Calculated properties

formula & space group & case & method & remark & result \\
\hline
Li2NbOF5 & P31 & - & DFT-LDA & - & directionally averaged hole effective mass (harmonic mean) 3.223 m₀ \\
orthorhombic MgHg$_{2}$Zn$_{2}$S$_{5}$ & Imm2, #44 & - & DFT-LDA & - & directionally averaged hole effective mass (harmonic mean) 0.275 m₀ \\
rhombohedral Al$_{4}$As$_{3}$Sb & R3m, #160 & +3.6% (10-10) biaxial strain, out-of-plane dimension fixed & GGA-PBE & - & directionally averaged hole effective mass (harmonic mean) 0.217 m₀ \\
trigonal HgZn$_{3}$S$_{4}$ & P3m1, #156 & - & GLLB-SC & - & directionally averaged hole effective mass (harmonic mean) 0.529 m₀ \\
monoclinic W$_{3}$MoS$_{6}$Te$_{2}$ & Pm, #6 & - & PBE+D3(BJ) & - & directionally averaged hole effective mass (harmonic mean) 0.842 m₀; G$_{VRH}$ 42.32 GPa; modulus of elasticity (Hill average) 102.0 GPa; VRH Poisson's ratio 0.205 \\
MgSnZn2O4 & P-42m & - & GGA-PBEsol & doubtful & directionally averaged hole effective mass (harmonic mean) 1.541 m₀ \\
ZnBi2Te4 & - & sheet & GGA-PBEsol & - & directionally averaged hole effective mass (harmonic mean) 0.398 m₀ \\
Sn3GeSi2N8 & Pm & -1% uniaxial strain along [001] & PBEsol+D3 & doubtful & directionally averaged hole effective mass (harmonic mean) 3.457 m₀ \\
monoclinic InAlO$_{3}$ & Cm, #8 & uniaxially strained by -0.75% along [001] & PW91 & doubtful & directionally averaged hole effective mass (harmonic mean) 3.182 m₀ \\
tetragonal KBaI$_{3}$ & P4/mbm, #127 & - & r²SCAN & doubtful & directionally averaged hole effective mass (harmonic mean) 1.416 m₀ \\
Ba2ZnBiSb & Ima2 & - & DFT-LDA & doubtful: the gap is so narrow that the bands may be inverted & directionally averaged hole effective mass (harmonic mean) 0.206 m₀ \\
orthorhombic YAl$_{2}$N$_{3}$ & Cmc2$_{1}$, #36 & uniaxially strained by +2% along [010], zero transverse strain & GGA-PBE & - & directionally averaged hole effective mass (harmonic mean) 1.393 m₀ \\